| formula | space group | case | theory | remark | result |
|---|---|---|---|---|---|
| Te3As4 | R-3m | neutral As vacancy (6-fold site), 49-atom cell | r2SCAN+SOC | doubtful | density of states within about 0.4 eV of the Fermi energy 0.278 states/eV per atom |
| WFeIr2 | I4/mmm | - | PET-OMat-S (machine-learned potential) | without LO-TO splitting | ω_max(Γ) 230 cm^-1 |
| L12 Pt₃Sn | - | - | HISS | - | density of states within about 0.4 eV of the Fermi energy 0.234 states/eV per atom |
| MgZnSiO₄ | Cm | - | r²SCAN | - | formation energy per atom -2.50 eV/atom |
| Cd₂Sn₂PAs₃ | C2 | - | BEEF-vdW | - | V/N 29.2 Å^3/atom |
| CrAl | Pnma | (010) face, thickness t = 8.3 Å | PBEsol | doubtful | surface energy 2.05 J/m^2 |
| Pt₂S₂SeTe | Cm | neutral sulfur vacancy (V_{S}) (site 2 of 4), 36-atom supercell, referenced to the pure elements | rVV10 | - | defect formation energy 1.59 eV |
| MgTaRh₂ | P4/mmm | tantalum-site tungsten (W_{Ta}), 1 in every 8 substituted | PBEsol | - | unit-cell edge length a 3.004 Å; c 6.724 Å; ⟨dNN⟩ (dopant site, 8-fold coordination) 2.749 Å; per-atom volume change ΔV/V0 -1.038 % |